We ran PBEsol on hexagonal close-packed nickel and found that its resistivity at 300 K is 2.4 μΩ cm. When Ni (fcc, Fm-3m) is measured, the resistivity is 6.84 μΩ cm (293 K). We ran r²SCAN+U on Rb<sub>2</sub>NaMnF<sub>6</sub> (I4/mmm, no. 139) and found that its rms displacement at 298 K (F, c) is 0.124 Å and its rms displacement at 298 K (F, perpendicular to c) is 0.127 Å. When MnP<sub>2</sub>O<sub>8</sub> (C2/c, no. 15) (at a temperature of 600 K) is calculated with r²SCAN+U, the frequency below which heat is carried (50%) is 85 cm-1 and the frequency below which heat is carried (90%) is 304 cm-1. We ran r2SCAN on Hg<sub>2</sub>ZnS<sub>3</sub> (Cmc2<sub>1</sub>, no. 36) and found that its vibrational free energy (50 K) is 29 meV/atom, its vibrational free energy (100 K) is 22 meV/atom, its vibrational free energy (200 K) is -3 meV/atom, its vibrational free energy (298 K) is -39 meV/atom, its vibrational free energy (600 K) is -190 meV/atom and its vibrational free energy (1000 K) is -451 meV/atom. When positive charge carriers (holes) in CaAs (P-62m, no. 189) is calculated with r²SCAN + spin-orbit coupling (remark: The undoped crystal's own electrons and holes change the coefficient by 10 μV/K or more up to 10¹⁹ per cm³ at 300 K, up to 10²⁰ at 600 K and up to 10²⁰ at 900 K, and the second set's often at heavier doping and lower temperature too. Those values, of which some even have their sign reversed, hang on the gap, and on giving electrons and holes the same relaxation time. r2SCAN can close a real gap. HSE06 gives these bands a gap of 0.27 eV), the Seebeck coefficient at 300 K (doping 1e+18 per cm³) is -129 μV/K, the Seebeck coefficient at 300 K (doping 1e+19 per cm³) is -45 μV/K, the Seebeck coefficient at 300 K (doping 1e+20 per cm³) is 75 μV/K and the Seebeck coefficient at 300 K (doping 1e+21 per cm³) is 30 μV/K. When D03 Cu<sub>3</sub>Al is calculated with r2SCAN, the electron phonon coupling lambda is 0.30, the three lowest branches share of lambda is 58 %, the superconducting temperature is 0.00 K, the superconducting temperature anisotropic is 0.00 K, the Sommerfeld coefficient with phonon enhancement is 3.1 mJ/(K² mol of formula units) and the states of both spins at Fermi level is 0.26 per eV per atom. When CuInAl<sub>4</sub>Se<sub>8</sub> (C2, no. 5) (at a temperature of 600 K) is calculated with r2SCAN, the frequency below which heat is carried in 100 nm grains (50%) is 40 cm-1 and the frequency below which heat is carried in 100 nm grains (90%) is 67 cm-1. When niobium(III) oxide (Nb<sub>2</sub>O<sub>3</sub>) (R-3, no. 148) is calculated with r2SCAN, the nearest neighbours (Nb–O) is 1.91 Å. We ran r2SCAN on ordered MoTe<sub>0.5</sub>S<sub>1.5</sub> (P3m1, no. 156) and found that its band gap's slope at 300 K (by vibrations at a fixed lattice) is -0.15 meV/K, its band gap's zero point shift (by vibrations at a fixed lattice) is -32 meV and its band gap's shift at 300 K (by vibrations at a fixed lattice) is -61 meV. We ran r²SCAN+U and HSE06 on NASICON-type MnTi<sub>4</sub>(PO<sub>4</sub>)<sub>6</sub> and found that its electronic permittivity is 3.30, its ionic permittivity is 8.98, its refractive index is 1.82, its birefringence is 0.021, its reflectance below the gap is 0.084 and its electronic polarisability is 46.3 Å³ per formula unit. When LaPdHg (P-62m, no. 189) is calculated with PBEsol + spin-orbit coupling, the resistivity at 300 K (a) is 73 μΩ cm and the resistivity at 300 K (c) is 32 μΩ cm. We ran HSE06 on Ca<sub>2</sub>ZnWN<sub>4</sub> (Pmn2<sub>1</sub>, no. 31) and found that its electronic permittivity is 4.90, its refractive index is 2.21, its birefringence is 0.169, its reflectance below the gap is 0.143 and its electronic polarisability is 16.3 Å³ per formula unit. We ran HSE06 + spin-orbit coupling on HgAsP (R3m) and found that its undoped Seebeck coefficient with scattering by density of states (600 K) is -474 μV/K and its undoped Seebeck coefficient with scattering by density of states (900 K) is -271 μV/K. We ran r2SCAN on BaNb<sub>7</sub>O<sub>9</sub> (P4/mmm, no. 123) (at a temperature of 300 K) (remark: metallic, and in good metals electrons carry most of the heat; the lattice part leaves out scattering by electrons, so may be too high) and found that its electronic thermal conductivity by Wiedemann Franz at 300 K is 20 W/(m K), its lattice thermal conductivity (a) is 17 W/(m K), its lattice thermal conductivity (b) is 17 W/(m K) and its lattice thermal conductivity (c) is 6.2 W/(m K). We ran r²SCAN+rVV10 on ferrielectric CIPS and found that its nearest neighbours (P–S) is 2.02 Å, its nearest neighbours (Cu–S) is 2.21 Å and its nearest neighbours (In–S) is 2.57 Å. When Mg2CoNb2O8 (C2/c) is calculated with r²SCAN+U, the percent change of axes for 1 percent of volume (a) is 0.38, the percent change of axes for 1 percent of volume (b) is 0.32 and the percent change of axes for 1 percent of volume (c) is 0.29. We ran r2SCAN on B2 TiRu (Pm-3m) (at 300 K) and found that its frequency below which heat is carried (50%) is 158 cm-1 and its frequency below which heat is carried (90%) is 259 cm-1. We ran r2SCAN on Ag<sub>5</sub>(PO<sub>4</sub>)Te (P4/nmm, no. 129) and found that its volume is 16.4 Å³ per atom. When Ruddlesden–Popper Cs<sub>2</sub>SnI<sub>2</sub>Cl<sub>2</sub> (I4/mmm, no. 139) is calculated with r²SCAN+rVV10, the nearest neighbours (Sn–Cl) is 2.78 Å, the nearest neighbours (Sn–I) is 3.16 Å and the nearest neighbours (Cs–Cl) is 3.69 Å. When Sc<sub>2</sub>Mg<sub>2</sub>Ag (I4/mmm, no. 139) is calculated with r2SCAN, the electron phonon coupling lambda is 0.39, the three lowest branches share of lambda is 56 %, the superconducting temperature is 0.12 K, the superconducting temperature anisotropic is 0.14 K, the superconducting temperature by McMillan's formula is 0.16 K and the superconducting temperature by Allen and Dynes formula is 0.16 K. We ran HSE06 + spin-orbit coupling on positive charge carriers (holes) in SrCuSF (P4/nmm, no. 129) and found that its highest power factor over relaxation time (300 K) is 18 ×10¹⁰ W/(m K² s), its highest power factor over relaxation time (600 K) is 32 ×10¹⁰ W/(m K² s) and its highest power factor over relaxation time (900 K) is 43 ×10¹⁰ W/(m K² s). When strontium orthostannate (Sr<sub>2</sub>SnO<sub>4</sub>) (P4<sub>2</sub>/ncm, no. 138) is calculated with r2SCAN, the rms displacement along one axis at 0 K (Sr) is 0.041 Å, the rms displacement along one axis at 0 K (Sn) is 0.029 Å and the rms displacement along one axis at 0 K (O) is 0.062 Å. When Rb2Sn2O3 (R-3m) is calculated with r2SCAN, the vibrational free energy (50 K) is 37 meV/atom, the vibrational free energy (100 K) is 32 meV/atom, the vibrational free energy (200 K) is 10 meV/atom, the vibrational free energy (298 K) is -22 meV/atom, the vibrational free energy (600 K) is -162 meV/atom and the vibrational free energy (1000 K) is -405 meV/atom. We ran r²SCAN+U on MnGaRhO<sub>6</sub> (P4<sub>2</sub>nm, no. 102) and found that its net moment is 0.11 μB per atom.